Computed values

crystal, space group, system, theory, remark, result
β-Si3N4, P63/m, "interstitial Au, charge 0, spin 1/2, about C3h symmetry, nucleus: N with 3 Si at 1.75 to 1.77 Å, 2.54 Å from the atom with the most spin, mean of 3 alike", DD-PBE0 on HSE06 geometries, -, isotropic ¹⁴N hyperfine coupling a 11.8 MHz; axial ¹⁴N hyperfine coupling b (A∥ = a + 2b) 4.49 MHz; quadrupole coupling eQVzz/h of ¹⁴N -1.83 MHz; net spin on the atom (in its Voronoi cell) 0.084 electrons
wurtzite GaN, P63mc, "interstitial Fe, charge +3, spin 5/2, about C3v symmetry, nucleus: N with 1 Fe at 1.94 Å and 4 Ga at 2.05 to 2.15 Å, 1.94 Å from the atom with the most spin, mean of 3 alike", r²SCAN on HSE06 geometries, in a test radical the isotropic part was over 25% off the all-electron value, isotropic ¹⁴N hyperfine coupling a 7.06 MHz; axial ¹⁴N hyperfine coupling b (A∥ = a + 2b) -0.26 MHz
wurtzite aluminum nitride, "P63mc, no. 186", "aluminum–nitrogen divacancy, charge +1, spin 1/2, about C1 symmetry, nucleus: N with 4 Al at 1.88 to 1.90 Å, 2.91 Å from the atom with the most spin, the lower in isotropic coupling's size of 2 such", PBEsol on HSE06 geometries, -, isotropic ¹⁴N hyperfine coupling a 2.39 MHz; axial ¹⁴N hyperfine coupling b (A∥ = a + 2b) 1.89 MHz; quadrupole coupling eQVzz/h of ¹⁴N -0.07 MHz; net spin on the atom (in its Voronoi cell) 0.035 electrons
Si2N2O, Cmc21, "Sb on Si's site, charge 0, spin 1/2, about C1 symmetry, nucleus: N with 2 Si at 1.71 to 1.72 Å and 1 Sb at 2.02 Å, 2.02 Å from the atom with the most spin", PBEsol on HSE06 geometries, -, isotropic ¹⁴N hyperfine coupling a 9.38 MHz; axial ¹⁴N hyperfine coupling b (A∥ = a + 2b) 1.23 MHz; quadrupole coupling eQVzz/h of ¹⁴N -2.66 MHz; net spin on the atom (in its Voronoi cell) 0.023 electrons